Calculated properties

| Formula | Case | Functional | Remark | Result |
|---|---|---|---|---|
| (OH + H)/Si(100)-(2×1) (1 OH and 1 H per dimer, all OH on the same side of the row) | MoO2Cl2 adsorbed, surface cell area 1.18 nm², p = 10 Pa | transition-state theory on HSE06-D3(BJ)//r2SCAN+rVV10 | not checked against measurements | log10 of the equilibrium site occupancy (fraction of sites) by the intact molecule at 250 °C, neglecting reactions -4.8 |
| non-crystalline HfO2 carrying 6.7 OH per nm² of surface | surface Hf atom (bonded to 6 O, and to O of the adsorbate; 2.3 Å below the adsorbate-free surface's top heavy atom; one of 2 alike) beside intact adsorbed butanal, adsorbed at an areal density of 0.84/nm² | PBEsol ΔSCF on r2SCAN+rVV10 geometries | its lab check passed, but had no case like this; one small patch, and a learned potential made the glass; its calibration, in a metal, may not carry over; a bond of the surface opens; less sure for a transition metal in a compound | Hf 4f7/2 core-level binding energy (CLBE, from the surface's pre-adsorption vacuum level, aligned to one measured peak) 20.61 eV |
| tetragonal (P42/nmc) ZrO2 with S on 3.12% of the anion sites | unstrained Zr32O62S2 supercell | r2SCAN+rVV10 | the tetragonal cell is distorted, and is tetragonal only on average | average AIM (Bader) charge of Zr 2.67 e; average AIM (Bader) charge of O -1.34 e; average AIM (Bader) charge of S -1.11 e |
| surface reaction AlH(CH3)2F_ads → AlH(CH3)2_ads + F_ads on RhAl(110), Al/Rh termination | - | harmonic transition-state theory on rev-vdW-DF2 | this method missed its lab check on barriers; a pose with a barely broken bond is lower | 200 °C forward rate constant, log10(k/s⁻¹) 5.3; 300 °C forward rate constant, log10(k/s⁻¹) 6.6; 400 °C forward rate constant, log10(k/s⁻¹) 7.6 |